Simulation summary

Within r2SCAN meta-GGA, intermetallic Y5Ir3 in #130 is found to have an a-axis length of 10.88 Å and a cell parameter along the c axis of 6.393 Å.